compound & system & method & remark & result \\
\hline
Si(100) 2×1 with each dimer OH-capped on one atom and H-capped on the other, the OH-capped atoms all on the same side of the row & etch step (*Si)2(*SiH)Si(OH) + HCl(g) → (*Si)2(*SiH)SiCl + H2O(g) (HCl replacing OH), cell area 1.18 nm² & rev-vdW-DF2//r2SCAN+rVV10 & r2SCAN+rVV10 missed its lab check on barriers & activation barrier (from the adsorbed state) 0.53 eV; transition-state energy (relative to the separated reactants) 0.02 eV; reverse barrier (from the adsorbed products) 0.67 eV \\
SiO$_{2}$(0001) (α-quartz, bare, siloxane termination) & reaction BCl3 → BCl2* + Cl* (dissociative adsorption), simulation cell of area 1.44 nm² & RPBE//r2SCAN+rVV10 & r2SCAN+rVV10 missed its lab check on barriers; may be largely strain & activation barrier (from the adsorbed state) 4.08 eV; transition-state energy (relative to the separated reactants) 4.27 eV; reverse barrier 0.30 eV; overall barrier (largest rise from any state to a later one) 4.27 eV \\
β-Si$_{3}$N$_{4}$(0001) surface with 6.0 NH$_{2}$ groups and 6.0 NH groups per nm² & etch step (*N)2(*NH)Si(OH) + HCOOH(g) → (*N)(*NH)Si(OCHO)(OH) + *NH (HCOOH breaking the Si-N back bond (to *N)), in-plane cell area of 1.50 nm² & HSE06-D3(BJ)//r2SCAN+rVV10 & r2SCAN+rVV10 missed its lab check on barriers; a higher saddle may lie on the way & activation barrier (from the adsorbed state) 1.92 eV; transition-state energy (relative to the separated reactants) 1.24 eV; reverse barrier (from an intermediate) 0.18 eV; overall barrier (largest rise from any state to a later one) 1.92 eV \\
clean AlN(0001)-2×2 with Al adatoms & reaction C3H8(g) → CH(CH3)2* + H* (dissociative adsorption; CH(CH3)2 goes to the Al rest atom and H to the Al adatom) at an adatom and the nearest rest atom (bare Al and bare Al), 1.00 nm² cell & ωB97M-V//r2SCAN+rVV10 & r2SCAN+rVV10 missed its lab check on barriers & activation barrier (from the adsorbed state) 1.22 eV; transition-state energy (relative to the separated reactants) 0.89 eV; reverse barrier 1.70 eV; overall barrier (largest rise from any state to a later one) 1.22 eV \\
H-terminated Ge(110) except at the reaction site & reaction NH3(g) → NH2* + H* (dissociative adsorption) at two bonded surface atoms (bare Ge and bare Ge), surface supercell of 1.36 nm² & HSE06-D3(BJ)//r2SCAN+rVV10 with a CCSD(T) cluster correction & r2SCAN+rVV10 missed its lab check on barriers & activation barrier (from the adsorbed state) 1.64 eV; transition-state energy (relative to the separated reactants) 0.45 eV; reverse barrier 1.69 eV \\
amorphous HfO2 with 6.7 OH per nm² & reaction O-H* + Hf(OtBu)4 → O-Hf(OtBu)3* + tBuOH (Hf(OtBu)4 = tetrakis(tert-butoxo)hafnium) at a full inhibitor layer of aniline (bound by aniline + OH* → C6H6N* + H2O; 4.2 per nm²), less one molecule per cell,, 1.19 nm² cell & HSE06-D3(BJ)//r2SCAN+rVV10 & not checked against measurements; a surface atom is drawn up, over an unknown barrier; an unconfirmed saddle; crowded by its periodic images; one patch of a glass that a learned potential made & activation barrier (from the adsorbed state) 1.70 eV \\
(100)-(2×1) Si$_{0.5}$Ge$_{0.5}$ with one F on each dimer atom & etch step (*Ge)2(*SiF)GeF + F(g) → (*Ge)(*SiF)GeF2 + *Ge• (F• breaking the Ge-Ge back bond), cell area 1.22 nm² & r2SCAN+rVV10 & this method missed its lab check on barriers; no saddle was found; one random arrangement of the alloy; semilocal DFT tends to lower or remove radicals' barriers & activation barrier (from the start of the path) 0.00 eV \\
amorphous Al$_{2}$O$_{3}$ surface with OH groups at a density of 7.2 nm⁻², following the adsorption step Ru(DMBD)(CO)$_{3}$ → Ru(DMBD)(CO)$_{2}$* + CO & reaction Ru(dmbd)(CO)2* + H2 → Ru(dmbd)(CO)(H2)* + CO (with the co-reactant's H-H bond parted), supercell area of 1.11 nm² & HSE06-D3(BJ)//r2SCAN+rVV10 & not checked against measurements; one patch of a glass that a learned potential made; the slab has a lower form & activation barrier (from the adsorbed state) 1.64 eV; transition-state energy (relative to the separated reactants) 1.52 eV; reaction energy (from the separated reactants to the adsorbed products) 0.97 eV; reaction energy (from the separated reactants to the separated products) 1.34 eV; desorption energy of the gaseous product 0.37 eV \\
W(110) at a terrace loading of 3.5 Cl/nm² & etch step *WCl4 + *Cl → WCl5(g) (the W is an adatom, and takes Cl from the terrace), cell area 1.13 nm² & rev-vdW-DF2//r2SCAN+rVV10 & not checked against measurements & activation barrier (from the start of the path) 0.96 eV; reverse barrier (from an intermediate) 0.36 eV \\